Computed values

| Compound | Space group | Case | Method | Remark | Result |
|---|---|---|---|---|---|
| LaCo2Al intermetallic | #166 | - | HSE06 hybrid DFT | - | bulk modulus 67 GPa |
| yttrium zirconium oxide YZr4O9 | #1 | under 7.5 GPa | PET-OMat-S (machine-learned potential) | - | frequency of the lowest Γ-point optical mode (negative values denote imaginary frequencies) 110.3 cm-1 |
| HfAgZn2 intermetallic | #225 | - | HSE06 hybrid DFT | - | calculated bandgap energy 0.00 eV |
| Ag2CdSnSTe3 | #8 | -3% uniaxial deformation along [010], cell otherwise fixed | r2SCAN meta-GGA | - | average nearest-neighbor distance ⟨dNN⟩ 2.596 Å; minimum first-shell coordination distance d_min of S 2.454 Å; maximum first-shell bond length around sulfur 2.583 Å |
| magnesium scandium copper boride Mg2Sc2Cu4B | #139 | - | HSE06 hybrid DFT | - | calculated bandgap energy 0.00 eV |
| scandium aluminum nitride ScAl3N4 | #156 | - | evGW0@PBEsol | - | calculated lowest direct band-gap energy E_dir 4.702 eV |
| MoPt2Al intermetallic | #123 | - | HSE06 hybrid DFT | - | formation energy per atom -0.68 eV atom⁻¹ |
| scandium zirconium tin carbide ScZrSnC | #187 | - | r2SCAN meta-GGA | - | density of states N(E) averaged over approximately EF ± 0.2 eV 0.317 states/eV per atom |
| Zr2TiRh intermetallic | #123 | - | DFT-LDA | doubtful: it includes the strain energy of another functional's geometry | formation energy per atom -0.39 eV atom⁻¹ |
| Pt2Al intermetallic | #225 | - | r2SCAN meta-GGA | - | dimensionless electron–phonon coupling λel-ph 0.151; electron mean free path λ (300 K) 36.41 nm |
| gadolinium rubidium sodium sulfide Gd3RbNa2S6 | #12 | - | B3PW91 | - | net magnetization 1.75 μB/atom |
| scandium gallium copper oxide ScGaCu2O4 | #187 | (2,2) superlattice | PET-MAD-S 1.6 (machine-learned potential) | - | bulk modulus 156 GPa |